Simulation summary

With r2SCAN-D4//PBE0-D3(BJ), we obtain for the gas-phase reaction RuCp(dmpd) → Ru(dmpd) + Cp (dmpd: 2,4-dimethylpentadienyl) (remark: not checked against measurements) a bond dissociation enthalpy at 298 K of 507.6 kJ/mol.
Calculations on the reaction CpH* → (Cp)* + H* on N/Ti-terminated TiN(100) with harmonic transition-state theory on RPBE//rev-vdW-DF2 (remark: the reactant is unbound in this method, so this means little) yield a log10 of the forward rate constant in s⁻¹ (200 °C) of 6.7, a log10 of the forward rate constant in s⁻¹ (300 °C) of 7.7 and a log10 of the forward rate constant in s⁻¹ (400 °C) of 8.5.
With CCSD(T)//ωB97X-D3(BJ), we obtain for gaseous n-Si4H10 (name: tetrasilane) a vertical ionization energy of 9.82 eV, an adiabatic ionization energy of 8.87 eV and an adiabatic electron affinity of 0.08 eV.
With PW6B95-D3(BJ)//ωB97X-D3(BJ), we obtain for the reactant complex of the gas-phase protolysis Ir(MeCp)(cod) + HCOOH → Ir(HCOO)(cod) + MeCpH (singlet; MeCpH: 1-methylcyclopentadiene, cod: 1,5-cyclooctadiene) (remark: not checked against measurements) an enthalpy at 298 K relative to the separated reactants of -35.6 kJ/mol.
Calculations on adsorbed CH₃C(CH)CH₃ on Al/Co-terminated CoAl(110) with RPBE//rev-vdW-DF2 (remark: the same calculation in rev-vdW-DF2 missed its lab check) yield a formation energy (against CH4(g) and H2(g)) of 4.04 eV.
With transition-state theory on PBEsol with r2SCAN+rVV10's prefactor, we obtain for a single Mo adatom on Mo(110) with a 3:1 Mo:Ti mixed surface layer (remark: not checked against measurements; the added element's arrangement is assumed) a rate per path of hopping in the easiest direction (25 °C) of 1.6e-07 s⁻¹, a rate per path of hopping in the easiest direction (100 °C) of 0.0011 s⁻¹, a rate per path of hopping in the easiest direction (250 °C) of 28 s⁻¹ and a rate per path of hopping in the easiest direction (400 °C) of 7800 s⁻¹.
With LAK + Boltzmann transport, we obtain for fcc-Rh(110) + 1 C adatom/cell (simulation cell covering 123 Å² of surface) (remark: the same calculation in r2SCAN missed its lab check) a diffuseness 1 - p of electron scattering (share of drift momentum lost, 0 if specular) of 0.626, an added resistivity times thickness per surface of a thick film (averaged over current directions) of 3.72 μΩ cm nm, an added resistivity times thickness per surface of a thick film (current along [1-10]) of 3.18 μΩ cm nm, an added resistivity times thickness per surface of a thick film (current along [001]) of 4.26 μΩ cm nm, a diffuse-scattering cross-section per defect of 12.7 Å² and a rise in resistivity times thickness over the clean surface's, scaled to one defect per nm² of 0.75 μΩ cm nm.
With DFT (r2SCAN), we obtain for Hf₀.₅Zr₀.₅O₂:Ce (Pca2₁, Ce on 6.25% of cation sites) (zero stress, single Hf₁₅Zr₁₅Ce₂O₆₄ SQS, lowest-energy unconstrained switching path found, 32 f.u. reversed) (remark: not checked against measurements; its saddle is one of uniform reversal) a switching barrier of 49.4 meV per formula unit.
Calculations on a substrate-free brookite-type TiO₂ film ((010) orientation, 2 cation layers) (pristine surface, indexed using lattice parameters 9.2, 5.4 and 5.1 Å) with HSE06 on r2SCAN+rVV10 geometries (remark: not checked against measurements; the film left that phase as it relaxed, and what it became depends on the search; the k-mesh can miss a band edge) yield an ionisation energy (mean of both faces) of 9.34 eV, an electron affinity (mean of both faces) of 4.24 eV and a calculated band gap (counting any surface states) of 5.1 eV.
With HSE06 on r2SCAN geometries, we obtain for the IDB* inversion domain boundary on (112̄0) in AlN [P6₃mc] (image separation of 30 Å) (remark: not checked against measurements) a calculated band gap narrowing of 0.099 eV, a valence band edge relative to the perfect crystal's of 0.091 eV, a conduction band edge relative to the perfect crystal's of -0.007 eV and a calculated band gap without the fault of 5.596 eV.
With r2SCAN+rVV10 on r2SCAN geometries, we obtain for one impact of a neutral 25 eV Ar atom on fluorinated monoclinic HfO2(-111), with 18.3 F per nm² (incident along the normal, aimed at a point 0.1 Å from the middle of the widest gap between the top atoms, on a line that passes 1.73 Å from F 1.0 Å above the top and 1.85 Å from F 0.3 Å above the top, slab at 0 K) (remark: not checked against measurements; one trajectory, not a mean; too near zero to tell its sign) a lasting energy change (of the relaxed slab and whatever left it, at rest, over the untouched slab and the free projectile) of 0.02 eV.
With r2SCAN on HSE06 geometries, we obtain for an yttrium-for-silicon substitution (Y_{Si}) in β-Si₃N₄ [P6₃/m] (charge +1, spin 1, about Cs symmetry, nucleus: N with 3 Si at 1.74 to 1.78 Å, 2.78 Å from the atom with the most spin, mean of 2 alike) a quadrupole coupling eQVzz/h of ¹⁴N of -1.26 MHz and a net spin on the atom (in its Voronoi cell) of 0.118 electrons.
With r2SCAN+rVV10, we obtain for the reaction H(g) + H* → H2(g) (abstraction by a radical) at a surface Si atom on H-terminated 4H-SiC(112̄0) (1.07 nm² slab cell) (remark: this method missed its lab check on barriers; no saddle was found) an activation barrier (from the start of the path) of 0.00 eV and an overall barrier (largest rise from any state to a later one, desorption included) of 0.05 eV.
With RPBE ΔSCF on r2SCAN+rVV10 geometries, we obtain for a surface W atom (bonded to 10 W, and to Si of the adsorbate; 0.1 Å above the adsorbate-free surface's top heavy atom) beside reacted SiH2Cl2 (split into SiH2 (on W) and 2 × Cl (on W)) on clean W(110) surface (areal coverage of 0.88 per square nanometer) (remark: its lab check passed, but had no case like this; other products may be lower) a core-level W 4f7/2 binding energy (from the Fermi level, calibrated to one measured line) of 31.18 eV and a core-level W 4f7/2 binding-energy shift (relative to the substrate's own line) of -0.21 eV.
With r2SCAN with spin–orbit coupling, we obtain for YHg₃ [P6₃/mmc] (r2SCAN lattice parameters and atomic positions) a mean Fermi velocity of 6.93 ×10⁵ m/s.
Calculations on an isolated 0.21 nm thick (0001) slab of VSi₂ [P6₂22] (1 monolayer, 300 K, transport along [112̄0]) with DFT (r2SCAN) (remark: not checked against measurements; magnetic here, unlike the bulk, perhaps spuriously) yield a ballistic conductance per width of 3.84 G₀/nm, a ballistic conductance per cross-sectional area of 1.41 ×10¹⁵ S/m², a ratio to the bulk's ballistic conductance per area of 3.46, a ratio to the bulk's conductivity (at the same constant relaxation time) of 13.4 and a share of the ballistic conductance in the majority spin channel of 41 %.
Calculations on the ion-pair process e⁻ + Co(C₂H₄)₂ → [Co(C₂H₄)]⁻ + [C₂H₄]⁺ + e⁻ (gas phase) with PBE0-D3(BJ)//ωB97X-D3(BJ) (remark: not checked against measurements; a ground state's spin is unsure) yield a thermochemical threshold energy at 0 K of 11.54 eV.
With r2SCAN+rVV10, we obtain for MoO₂Cl₂(ads) on freestanding ML-MoS₂ (not dissociated, surface concentration 0.72E14 cm-2) (remark: not checked against measurements) an adsorption energy (negative if bound) of -0.41 eV.
With PBEsol on r2SCAN+rVV10 geometries, we obtain for an MFM capacitor of P4mm-phase BaTiO₃ (001) with its O-terminated RuO₂(110) top and bottom electrodes shorted (11 cation planes thick, ending in TiO2, rutile RuO2 strained to fit the film, abrupt single-domain model) (remark: not checked against measurements; sensitive to spin) an out-of-plane electric field in the film (negative if it opposes the polarization) of -0.2 MV/cm.
Calculations on a Si dangling bond (backed by two Si and one O) (charge 0; spin moment 1 μB; 0.6 Å into the Si from the Si/SiO2 interface at the channel's upper face; nearest its centre are Si at 0.0 Å, O at 1.7 Å and Si at 2.3 Å) in a stack of HfO2/SiO2 on Si(001) (model 2) with PBEsol on HSE06 geometries (remark: atoms' shifts narrowly missed their lab check; one small model of the interface) yield an initial-state O 1s binding-energy shift caused by the defect (one atom 4.3 Å from the defect's centre) of 0.00 eV and an initial-state Si 2p binding-energy shift caused by the defect (one atom 4.3 Å from the defect's centre) of 0.00 eV.
Calculations on the gas-phase insertion SiH2(CH3)2 + SiH2 → CH3SiH(CH3)SiH3 with ωB97M-V//ωB97X-D3(BJ) yield a reaction enthalpy at 298 K of -215.3 kJ/mol, a Gibbs energy of reaction at 100 °C and 1 bar of -162.3 kJ/mol, a Gibbs energy of reaction at 200 °C and 1 bar of -147.9 kJ/mol, a Gibbs energy of reaction at 300 °C and 1 bar of -133.6 kJ/mol and a Gibbs energy of reaction at 400 °C and 1 bar of -119.4 kJ/mol.
With DFT (r2SCAN), we obtain for an O atom (bonded to 2 In and 1 Ga; 3.45 Å from the defect) at interstitial H (charge -1; as a hydroxyl; nearest metals Zn at 2.5 Å, In at 2.7 Å, In at 2.7 Å, In at 2.9 Å and Ga at 3.1 Å) in a-In–Ga–Zn–O with cation ratio In:Ga:Zn = 4:2:3 (remark: not checked against measurements; a learned potential made the glass; it may ionize in a larger cell; metals trap two of the electrons, and in HSE06 such forms are almost never as stable as charge +1; without the cell's charged background, about 0.2 eV higher per unit of positive charge; with the core hole its sign may differ) an initial-state O 1s binding-energy shift (relative to its element's mean in the defect-free film) of -0.30 eV and an initial-state O 1s binding-energy shift (relative to the same atom without the defect) of -0.01 eV.
With DFT (r2SCAN), we obtain for O vacancy near the amorphous Al₂O₃/amorphous SiO₂ interface (a-SiO₂ side, 4.5 Å from interface 2, site with 2 Si nearest neighbors) (remark: one site in one model; not converged with the cell's size; the same calculation in HSE06 missed its lab check) a transition level above valence band of amorphous Al2O3 (+2/0) of 2.16 eV.
Calculations on a vacancy of P in zinc-blende GaP [F-43m] (charge -2, spin 1/2, about C2 symmetry, nucleus: P with 4 Ga at 2.34 to 2.39 Å, 4.49 Å from the atom with the most spin, mean of 2 alike) with r2SCAN on HSE06 geometries (remark: this charge is never the stable one) yield a net spin on the atom (in its Voronoi cell) of 0.028 electrons.